compound; space group; system; functional; minimum Pt-Cu distance [Å]; offset Δr(Pt) from the lattice site [Å]
copper; Fm3̄m; pair of substitutional In and Pt atoms on the Cu sublattice, supercell of 108 sites, pair distance 4.41 Å, ideal sites 4.37 Å apart, 2 shared host neighbours; r²SCAN; 2.56; 0.02